Computed values

| formula | case | theory | remark | result |
|---|---|---|---|---|
| hydroxylated bixbyite In2O3(111), with 3.4 bridging OH per nm² | reaction O-ZnEt* + H2O → O-Zn(OH)* + C2H6 (co-reactant's ligand exchange; following O-H* + ZnEt2 → O-ZnEt* + C2H6; the grafted Zn is bonded to one O and one OH of the surface), 1.78 nm² cell | transition-state theory on RPBE//r2SCAN+rVV10 | r2SCAN+rVV10 missed its lab check on barriers | log10 of the rate constant of crossing the barrier in s⁻¹ (from the adsorbed state, 300 °C) -0.2; log10 of the rate constant of crossing the barrier in s⁻¹ (from the adsorbed state, 400 °C) 1.8 |
| (2×1)-reconstructed Si₀.₅Ge₀.₅(100) surface with one H bonded to each dimer atom and 3.3 HF per nm² added afterward | recoil ejection of GeH2 from the surface, 1.22 nm² cell, 0 K, one simulation of a 6.368 eV kick along the outward normal to the whole GeH₂ unit, which is anchored by 2 Ge-Si bonds and whose Ge sits 3.16 Å below the top atom | r2SCAN molecular dynamics | - | rise of the GeH2 (at 13.3 fs) 0.53 Å; rise of the GeH2 (at 28.3 fs) 1.04 Å; rise of the GeH2 (at 46.3 fs) 1.53 Å; rise of the GeH2 (at 74.8 fs) 2.01 Å; rise of the GeH2 (at 141.7 fs) 2.5 Å; rise of the GeH2 (at 222.34 fs) 3 Å |
| gas-phase dissociative ionization e⁻ + TeMeCl → TeCl + CH3⁺ + 2 e⁻ | - | PBE0-D3(BJ)//ωB97X-D3(BJ) | not checked against measurements | thermochemical threshold energy at 0 K 12.21 eV |
| clean (111) facet of Cu | reaction Ru(chd)(CO)3 → Ru(CO)3* + chd* (Ru(chd)(CO)3 = tricarbonyl(1,3-cyclohexadiene)ruthenium), A = 0.88 nm² per cell | r2SCAN+rVV10 | this method missed its lab check on barriers; a lower path may exist; a lower, reacted state exists; crowded by its periodic images | activation barrier (from the adsorbed state) 0.09 eV |